DFT results

We ran r2SCAN on Cu2Mn3Se4 in P-43m, #215 and found that its ρ_calc is 5.20 g/cc, its E_compound − E_competing phases is 50 meV/atom and its atomisation energy per atom is 3.69 eV atom⁻¹. When CoGa2TiO6 in Ibca, #73 is calculated with r2SCAN+U, the ρ_calc is 5.53 g/cc. When Cu2FeAlO5 in P2/c, #13 is calculated with r2SCAN+U, the ρ_calc is 5.44 g/cc and the E_compound − E_competing phases is 45 meV/atom. When SrCoSc2S6 in Cm is calculated with r2SCAN, the ρ_calc is 3.61 g/cc, the E_compound − E_competing phases is 72 meV/atom, the atomisation energy per atom is 4.92 eV atom⁻¹ and the total density of states (TDOS) at EF is 0.09 per eV per atom. When germanium disulfide in I-42d, #122 is calculated with r2SCAN+rVV10, the ρ_calc is 3.09 g/cc, the E_compound − E_competing phases is 42 meV/atom and the atomisation energy per atom is 3.76 eV atom⁻¹. In experiments on GeS2 (orthorhombic, Fdd2), the density is 3.01 g/cm³ (298 K). In experiments on GeS2 (phase not stated), the cohesive energy is 3.63 eV per atom (heats of formation). We ran PBEsol on CaNiN in P42/mmc and found that its ρ_calc is 4.36 g/cc, its E_compound − E_competing phases is -103 meV/atom and its total density of states (TDOS) at EF is 0.43 per eV per atom. When Nb15Ga in Pm-3m, #221 (no spin) is calculated with r2SCAN, the ρ_calc is 8.49 g/cc, the atomisation energy per atom is 6.25 eV atom⁻¹ and the total density of states (TDOS) at EF is 1.237 per eV per atom. When CuMgAlTe3 in P222 is calculated with r2SCAN+rVV10, the ρ_calc is 4.75 g/cc, the E_compound − E_competing phases is 24 meV/atom and the atomisation energy per atom is 3.45 eV atom⁻¹. When tantalum(V) nitride in C2/m, #12 (no spin) is calculated with r2SCAN, the ρ_calc is 9.89 g/cc and the atomisation energy per atom is 7.17 eV atom⁻¹. In experiments on Ta3N5 (Ti3O5 type, C2/m), the density is 10.04 g/cm³ (calculated from lattice constants, electron diffraction). We ran r2SCAN on U2IrZn3 in R-3m and found that its ρ_calc is 13.47 g/cc, its E_compound − E_competing phases is 72 meV/atom, its atomisation energy per atom is 4.03 eV atom⁻¹ and its total density of states (TDOS) at EF is 0.74 per eV per atom. When La6O8(O2) in P21/c, #14 is calculated with r2SCAN, the ρ_calc is 6.43 g/cc, the E_compound − E_competing phases is 16 meV/atom and the atomisation energy per atom is 6.71 eV atom⁻¹. We ran r2SCAN+rVV10 on LaSnTaO6 in P21/c and found that its ρ_calc is 7.50 g/cc, its E_compound − E_competing phases is 9 meV/atom and its atomisation energy per atom is 6.70 eV atom⁻¹. We ran r2SCAN on CoPd2ZrO6 in P1, #1 and found that its ρ_calc is 6.86 g/cc, its E_compound − E_competing phases is 88 meV/atom and its atomisation energy per atom is 5.18 eV atom⁻¹. When CuCoO(AsO4) in P-1, #2 is calculated with r2SCAN+U+rVV10, the ρ_calc is 5.39 g/cc and the E_compound − E_competing phases is 42 meV/atom. We ran r2SCAN on Na2Ba2Sr5Si16 in P1, #1 and found that its ρ_calc is 3.03 g/cc, its E_compound − E_competing phases is 58 meV/atom and its atomisation energy per atom is 3.91 eV atom⁻¹. When YV6W in Pmmn, #59 is calculated with r2SCAN, the ρ_calc is 7.42 g/cc, the E_compound − E_competing phases is 80 meV/atom, the atomisation energy per atom is 4.96 eV atom⁻¹ and the total density of states (TDOS) at EF is 1.29 per eV per atom. When Ti3RuGa2Ge3 in Pnma is calculated with r2SCAN, the ρ_calc is 7.13 g/cc, the E_compound − E_competing phases is 163 meV/atom, the atomisation energy per atom is 4.61 eV atom⁻¹ and the total density of states (TDOS) at EF is 0.46 per eV per atom. We ran r2SCAN on GaSiO2 in R-3m and found that its ρ_calc is 4.14 g/cc, its E_compound − E_competing phases is 328 meV/atom, its atomisation energy per atom is 5.24 eV atom⁻¹ and its total density of states (TDOS) at EF is 0.10 per eV per atom. We ran r2SCAN on CuSc3O6 in Imma, #74 and found that its ρ_calc is 4.24 g/cc, its E_compound − E_competing phases is 30 meV/atom and its atomisation energy per atom is 6.32 eV atom⁻¹. When La2MgO4 in Pbam, #55 (no spin) is calculated with r2SCAN+U, the ρ_calc is 5.96 g/cc. We ran r2SCAN+rVV10 on SbSiTe4 in P-1 and found that its ρ_calc is 5.50 g/cc, its E_compound − E_competing phases is 14 meV/atom and its atomisation energy per atom is 3.04 eV atom⁻¹. When RbAgSnBi2 in P-3m1, #164 is calculated with r2SCAN, the ρ_calc is 6.82 g/cc, the E_compound − E_competing phases is 21 meV/atom, the atomisation energy per atom is 2.48 eV atom⁻¹ and the total density of states (TDOS) at EF is 0.13 per eV per atom. We ran r2SCAN on LaCo4B in P6/mmm and found that its ρ_calc is 8.20 g/cc, its E_compound − E_competing phases is 96 meV/atom, its atomisation energy per atom is 4.94 eV atom⁻¹ and its total density of states (TDOS) at EF is 0.56 per eV per atom. When FeNi7 in Fm-3m, #225 is calculated with r2SCAN, the ρ_calc is 9.07 g/cc, the E_compound − E_competing phases is 17 meV/atom, the atomisation energy per atom is 4.71 eV atom⁻¹ and the total density of states (TDOS) at EF is 0.85 per eV per atom. When SrMn3O4 in Cm, #8 is calculated with r2SCAN+U, the ρ_calc is 4.79 g/cc and the E_compound − E_competing phases is 31 meV/atom. When Ni4CoGeO8 in F-43m, #216 is calculated with r2SCAN+U, the ρ_calc is 5.92 g/cc and the E_compound − E_competing phases is 12 meV/atom. When Sc3Se3S in P-1, #2 is calculated with r2SCAN+rVV10, the ρ_calc is 4.40 g/cc, the E_compound − E_competing phases is 4 meV/atom, the atomisation energy per atom is 5.45 eV atom⁻¹ and the total density of states (TDOS) at EF is 0.31 per eV per atom. When V2RuSi6 in C2 is calculated with r2SCAN, the ρ_calc is 5.50 g/cc, the E_compound − E_competing phases is 52 meV/atom and the atomisation energy per atom is 5.30 eV atom⁻¹. When ZnWN2 in P63/mmc, #194 is calculated with r2SCAN, the ρ_calc is 11.59 g/cc and the atomisation energy per atom is 5.16 eV atom⁻¹. We ran r2SCAN+rVV10 on Ge2Te in P-3m1, #164 and found that its ρ_calc is 5.51 g/cc, its E_compound − E_competing phases is 126 meV/atom, its atomisation energy per atom is 3.46 eV atom⁻¹ and its total density of states (TDOS) at EF is 0.40 per eV per atom. When Fe5PdSb4 in Cm, #8 is calculated with r2SCAN, the ρ_calc is 8.10 g/cc, the E_compound − E_competing phases is 254 meV/atom, the atomisation energy per atom is 3.61 eV atom⁻¹ and the total density of states (TDOS) at EF is 0.45 per eV per atom. We ran r2SCAN on gold monoselenide in C2/m, #12 and found that its ρ_calc is 9.15 g/cc, its E_compound − E_competing phases is -91 meV/atom and its atomisation energy per atom is 3.09 eV atom⁻¹.